{"compound": "ScNi4Ge2 (scandium nickel germanide)", "space_group": "P42/mnm", "system": "(301) slab, spin-unpolarized", "method": "DFT-r2SCAN", "E_vac − E_F [eV]": 4.37}
{"compound": "TmLu3Al8 intermetallic", "space_group": "R3m", "method": "DFT-r2SCAN", "Fermi velocity (RMS average) [10⁵ m/s]": 4.49, "intraband plasma frequency for a-axis polarisation [eV]": 4.03, "ħω_p,b [eV]": 4.03, "plasma frequency ω_p along c [eV]": 3.78}
{"compound": "Mg6HgIn", "space_group": "P-6m2", "method": "DFT-r2SCAN", "magnetic moment [Bohr magnetons per atom]": 0.00}
{"compound": "La4Ir9Si2 (lanthanum iridium silicide)", "space_group": "P-3m1", "system": "(01-11) slab", "method": "r²SCAN+rVV10", "surface energy γ [J/m²]": 2.12}
{"compound": "CuZn2Al intermetallic", "space_group": "Pmm2", "method": "DFT-r2SCAN", "volume per atom [Å3/atom]": 13.6}
{"compound": "Er2Pt9Ga3 intermetallic", "space_group": "I4/mmm", "method": "DFT-r2SCAN", "volume per atom [Å3/atom]": 15.9}
{"compound": "ordered CuSe0.5S0.5", "space_group": "P-4m2", "system": "(111) slab", "method": "DFT-r2SCAN", "surface energy γ [J/m²]": 0.53}
{"compound": "BaInI2F", "space_group": "P4/nmm", "system": "interstitial H atom (H_i)", "method": "r²SCAN, against HSE06's band edges", "defect donor level below the conduction band edge [eV]": 1.75, "acceptor ionization energy [eV]": 1.09, "ionization energy of the deepest defect level, measured from the nearer band edge [eV]": 1.09, "H⁺ interstitial formation energy at the valence band edge [eV]": 0.62}